HSE06-D3(BJ)//r2SCAN+rVV10 predicts that the reaction C6H15Si* + H2O → C6H16OSi + H* at a full inhibitor layer of butyl(dimethylamino)dimethylsilane (bound by SiMe2(nBu)(NMe2) + H* → SiC6H15* + C2H7N; 2.5 per nm²) on amorphous HfO₂ with 6.7 OH/nm² (1.19 nm² supercell) (remark: r2SCAN+rVV10 missed its lab check on layers' densities and losses; one patch of a glass that a learned potential made; other bonds change too) has a reaction energy (from the separated reactants to the separated products) of 1.29 eV and a desorption energy of the gaseous product of 1.31 eV.